Computed values

Within WC, the (001) surface of MnP-type NiSi (Pnma) (14.0 Å film) (remark: doubtful: it includes the strain energy of another functional's geometry) is found to have a specific surface energy of 2.2 J/m^2.